DFT results

LaY2Bi3 [Immm]
functional: HSE06
calculated band gap in the presence of spin-orbit coupling: 0.00 eV

KHgScCl6 [P-31c]
functional: r2SCAN+rVV10
magnitude of C_Q(Sc): 1.70 MHz
highest NQR transition frequency for Sc: 0.365 MHz
electric field gradient V_zz at Cl: -6.98 ×10²¹ V/m²
asymmetry parameter of the electric field gradient at Cl: 0.67
magnitude of C_Q(Cl): 13.8 MHz
highest NQR transition frequency for Cl: 7.39 MHz

FePd13 [C2/m]
functional: r2SCAN
first-neighbor distance r(Fe–Pd): 2.58 Å
shortest Pd–Pd distance: 2.60 Å

Tl5Nb2S4Br9 [Immm]
functional: r2SCAN+rVV10
energy above the ground-state hull: 4 meV atom⁻¹
E_coh per atom: 3.53 eV per atom
mass density: 5.96 g/cm3
formation energy with SOC: -0.933 eV per atom

Sc6GaAl3 [P21/m]
functional: r2SCAN
formation energy: -0.43 eV per atom

AuSc6Se5 [C2/m]
functional: r2SCAN
unscreened free-carrier plasma energy ħω_p: 2.34 eV
minimum unscreened ħω_p over polarizations: 2.22 eV
position of the lowest plasmon resonance: 2.93 eV
transparency window width above the plasmon energy: 0.00 eV
quasi-static Q_LSPR (−ε_1/ε_2) at 633 nm: 0.40
absorptance averaged over the solar spectrum in the opaque limit: 50 %

MnTiV4O12 [C2]
functional: r2SCAN+U
oxygen 2p occupation number per atom: 4.8
occupied O 2p band center relative to the valence band maximum: -3.99 eV

V4SbS8 [F-43m]
functional: r2SCAN
DOS-weighted average of E − E_F over occupied S 3p states: -3.73 eV

AgNbTe2 [Cm]
functional: HSE06
calculated band gap in the presence of spin-orbit coupling: 0.00 eV

Zr3NiAl2N [Fd-3m]
functional: r2SCAN
magnitude of C_Q(Ni): 8.51 MHz
highest NQR transition frequency for Ni: 4.26 MHz
electric field gradient V_zz at Al: -0.27 ×10²¹ V/m²
asymmetry parameter of the electric field gradient at Al: 0.00
magnitude of C_Q(Al): 0.970 MHz
highest NQR transition frequency for Al: 0.291 MHz

LiAcCu2As2 [P-3m1]
functional: r2SCAN
formation energy: -0.81 eV per atom

TaNbMnB4 [Imm2]
functional: r2SCAN
shortest B–B distance: 1.79 Å
first-neighbor distance r(Mn–B): 2.22 Å
first-neighbor distance r(Ta–B): 2.36 Å
first-neighbor distance r(Nb–B): 2.41 Å

KAc2Cl7 [R-3m]
functional: r2SCAN+rVV10
formation energy: -2.76 eV per atom

BaAl2Si2O8 [P-3]
functional: r2SCAN
oxygen 2p occupation number per atom: 5.2
occupied O 2p band center relative to the valence band maximum: -2.09 eV

Pd7GeP2 [I4/mmm]
functional: r2SCAN
plasma energy ħω_p: 3.79 eV
RMS Fermi velocity: 3.70 ×10⁵ m/s
λ × ρ_0: 15.5 ×10⁻¹⁶ Ω m²
smallest principal plasma frequency: 2.71 eV
ω_p,max: 4.23 eV
product of resistivity and electron mean free path along the most favourable axis: 12.4 ×10⁻¹⁶ Ω m²

Li4CuTaO6 [C2]
functional: r2SCAN
net magnetic moment μ: 0.00 Bohr magnetons per atom

CoRh3Ir4 [C2/m]
functional: r2SCAN
net magnetic moment μ: 0.00 Bohr magnetons per atom

CoPdAl2 [P4/mmm]
functional: r2SCAN
abs. cross section per particle volume (small sphere in water, 400–700 nm): 20 μm²/μm³
abs. cross section per particle volume (small sphere in water, 700–1350 nm): 9.9 μm²/μm³

SrAgGaAl2 [Imm2]
functional: r2SCAN
electric field gradient V_zz at Sr: 1.83 ×10²¹ V/m²
asymmetry parameter of the electric field gradient at Sr: 0.02
magnitude of C_Q(Sr): 13.5 MHz
highest NQR transition frequency for Sr: 2.25 MHz
electric field gradient V_zz at Ag: -2.13 ×10²¹ V/m²
asymmetry parameter of the electric field gradient at Ag: 0.96

Hf3Ti2Sn [Cmmm]
functional: r2SCAN
D(E_F): 0.54 per eV per atom

LaBi2O4Te [P4/mmm]
functional: r2SCAN
density of states at the Fermi energy including spin-orbit interaction: 0.14 per eV per atom

BaAgSb [P63/mmc]
functional: r2SCAN+rVV10
elastic shear modulus: 30.2 GPa
E-modulus: 74.3 GPa
Poisson's ratio ν: 0.23
mass density: 6.52 g/cm3
bulk modulus B: 43.6 GPa
Ranganathan–Ostoja-Starzewski anisotropy index: 0.33

ThVO4Br [C2/m]
functional: r2SCAN
average electron effective mass: 5.40 m_e

MgAg2Cd [Fm-3m]
functional: r2SCAN
abs. cross section per particle volume (small sphere in water, 400–700 nm): 18 μm²/μm³
abs. cross section per particle volume (small sphere in water, 700–1350 nm): 0.93 μm²/μm³